1. Na2MgZrSe4 (P2/m, no. 10), neutral magnesium vacancy, 32 atoms per supercell: vdW-DF-C09 total magnetic moment per cell 0.002 Bohr magnetons, maximum site-projected spin moment 0.000 Bohr magnetons